DFT results

* CHfN<sub>4</sub>Nb<sub>3</sub>Zr [Imm2]: DFT-PBE volume 11.4 Å³/atom
* BaO<sub>2</sub>PTa [P4/mmm]: DFT-PBEsol elastic constant C33 270.7 GPa, elastic constant C44 55.03 GPa, Poisson's ratio (Hill average) 0.258, longitudinal speed of sound in a polycrystal 5.786 km/s, transverse speed of sound in a polycrystal 3.303 km/s, elastic Debye temperature 425.9 K
* Mg<sub>2</sub>O<sub>4</sub>Si [Fd-3m], -2.4% uniaxial strain along [110]: PBEsol+D3(BJ) electron effective mass 0.39 m_e
* Al<sub>8</sub>CaCo<sub>2</sub>Mg [Cmmm]: WC density of states within about 0.4 eV of the Fermi level 0.294 states/eV per atom
* BiSb<sub>3</sub>Te<sub>6</sub>, sheet: RPBE formation energy -0.17 eV/atom
* BN<sub>2</sub>Sc [P-6m2]: r2SCAN+rVV10 mean Fermi velocity 2.110 10⁵ m/s
* S<sub>2</sub>SbTl [R-3m]: PET-OMat-S (machine-learned potential) lowest optical phonon at the zone centre (negative if imaginary) 31.96 cm⁻¹
* gray selenium (Se), +1.6% biaxial strain in the (0001) plane, other dimensions held: PBE+D3(BJ) mean distance to the nearest neighbour 2.437 Å, shortest distance from Se to its first shell of neighbours 2.437 Å, longest distance from Se to its first shell of neighbours 2.437 Å
* HfSnSeS3, sheet: DFT-PBE (remark: doubtful: the gap is so narrow that the bands may be inverted) electron effective mass 0.34 m_e
* Zn2GeSiN4 [P21], +4.5% shear strain between [001] and [010]: DFT-PBEsol hole mass (harmonic mean over directions) 0.714 m_e, energy relative to the unstrained cell 6.728 meV/atom, shear stress 4.434 GPa
* MgO<sub>2</sub>Pb [P4mm], at 3 GPa: PBE0@PBE calculated band gap 2.78 eV
* AlGaPSb [Pmm2]: DFT (LDA) transverse speed of sound in a polycrystal 2.997 km/s, elastic Debye temperature 343.8 K
* ordered In<sub>0.5</sub>Al<sub>0.5</sub>Sb [P-4m2]: DFT-PBEsol hole mass (harmonic mean over directions) 0.080 m_e
* Ga<sub>2</sub>Na<sub>6</sub>Zn [C2/m]: PET-MAD-S 1.6 (machine-learned potential) formation energy -0.05 eV/atom
* fluorite-type NiSi<sub>2</sub>, at 1.5 GPa: PET-MAD-S 1.6 (machine-learned potential) lowest optical phonon at the zone centre (negative if imaginary) 330.0 cm⁻¹
* V3O4 [Fd-3m], +1.2% biaxial strain in the (001) plane: DFT-PBEsol density of states within about 0.4 eV of the Fermi level 0.851 states/eV per atom, spin polarisation near the Fermi level 60.12 %, largest spin moment on one atom 2.024 μB, energy relative to the unstrained cell 2.065 meV/atom, mean in-plane stress, positive in tension -0.003 GPa
* Si<sub>4</sub>Ti<sub>3</sub>W [Pmm2], -4.5% uniaxial strain along [001]: BLYP density of states within about 0.2 eV of the Fermi level 0.583 states/eV per atom
* CuNiSn [I4/mmm]: DFT-PBE resistivity times mean free path, ρλ (in the basal plane) 8.677 10⁻¹⁶ Ω m², resistivity times mean free path, ρλ (along c) 16.06 10⁻¹⁶ Ω m², Poisson's ratio (Hill average) 0.338, longitudinal speed of sound in a polycrystal 4.477 km/s, transverse speed of sound in a polycrystal 2.217 km/s, elastic Debye temperature 299.3 K
* HfN<sub>2</sub>Ta [P-3m1]: DFT-PBEsol density of states within about 0.2 eV of the Fermi level 0.410 states/eV per atom, mean Fermi velocity 4.953 10⁵ m/s, Drude plasma energy (mean over directions) 5.361 eV, Drude plasma energy (in the basal plane) 5.968 eV, resistivity times mean free path, ρλ (mean over directions) 9.890 10⁻¹⁶ Ω m², resistivity times mean free path, ρλ (in the basal plane) 7.978 10⁻¹⁶ Ω m²
* BiSbSc<sub>6</sub> [P-6m2]: SevenNet-l3i5 (machine-learned potential) bulk modulus 71 GPa
* GaSbSeTe<sub>2</sub> [Imm2], +1.5% uniaxial strain along [001]: PET-OMat-S (machine-learned potential) volume 28.2 Å³/atom
* AuCo<sub>2</sub>LiO<sub>4</sub> [C2/m]: DFT-PBEsol hole mass (harmonic mean over directions) 0.651 m_e
* GeMgO<sub>6</sub>SiZn [R3], -0.5% uniaxial strain along [0001]: RPBE (remark: doubtful) hole mass (harmonic mean over directions) 2.774 m_e
* Hf<sub>2</sub>KO<sub>6</sub>Y [Amm2]: revPBE volume 14.3 Å³/atom